Simulation summary

[LDA] Au₃Cr in Pm-3m, (001) plane strained biaxially by +1% (remark: doubtful): MCA energy (positive for easy-axis anisotropy) = -0.071 meV per atom, magnetocrystalline anisotropy constant K (K > 0 for an easy axis) = -0.708 MJ/m³
[PBEsol] Fe₄IrTi in F-43m, uniaxial strain ∥ [001]: +2.4% (remark: doubtful): MCA energy (positive for easy-axis anisotropy) = -0.047 meV per atom, magnetocrystalline anisotropy constant K (K > 0 for an easy axis) = -0.630 MJ/m³
[PBEsol] CFe₂SnW in P4/mmm, (001) plane strained biaxially by -1% (remark: doubtful): MCA energy (positive for easy-axis anisotropy) = 0.236 meV per atom, magnetocrystalline anisotropy constant K (K > 0 for an easy axis) = 3.034 MJ/m³
[rVV10] TaMnPd6 in P4/mmm (remark: doubtful): MCA energy (positive for easy-axis anisotropy) = 0.033 meV per atom, magnetocrystalline anisotropy constant K (K > 0 for an easy axis) = 0.337 MJ/m³